monoclinic HfO₂ (P2₁/c), P incorporated on the O sublattice, 3-fold Hf-coordinated O site, mean distance 2.08 Å, total magnetic moment 0 μB for q = +5 and 1 μB for q = +4, metastable configuration for q = +4 by DD-r2SCAN (remark: it has rearranged away from the named sites; one charge is never the lowest (negative U); such values missed their lab check) => vertical optical emission energy, conduction band to defect, charge +5 before capture 1.69 eV, vertical excitation energy from the defect level to the CBM, initial charge state +4 5.73 eV
4H-SiC (P63mc), interstitial Ti, net spin 3 μB at charge +1 and 2 μB at charge 0 by HISS (remark: the spin is unsure; such values missed their lab check) => vertical optical emission energy, conduction band to defect, charge +1 before capture 0.06 eV, vertical excitation energy from the defect level to the CBM, initial charge state 0 0.67 eV, photon energy of vertical emission on hole capture at charge 0, if radiative 3.01 eV, vertical photoionisation energy for hole release from charge state +1 3.62 eV
α-quartz SiO₂, missing O atom, total magnetic moment 1 μB for q = +1 and 0 μB for q = 0, metastable configuration at q = 0 by hybrid DFT (HSE06) (remark: one charge is never the lowest (negative U); such energies were too low in their lab check) => vertical optical emission energy, conduction band to defect, charge +1 before capture 1.34 eV, vertical excitation energy from the defect level to the CBM, initial charge state 0 4.43 eV, photon energy of vertical emission on hole capture at charge 0, if radiative 3.39 eV, vertical photoionisation energy for hole release from charge state +1 6.48 eV
β-Si₃N₄ (P6₃/m), pair made of P incorporated on the Si sublattice and a H interstitial defect, net spin moment: 1 μB for charge -1, 0 μB for charge -2 by hybrid DFT (HSE06) (remark: it has rearranged away from the named sites; one charge is never the lowest (negative U); such energies were too low in their lab check) => vertical optical emission energy, conduction band to defect, charge -1 before capture 0.43 eV, vertical excitation energy from the defect level to the CBM, initial charge state -2 2.94 eV, photon energy of vertical emission on hole capture at charge -2, if radiative 2.83 eV, vertical photoionisation energy for hole release from charge state -1 5.34 eV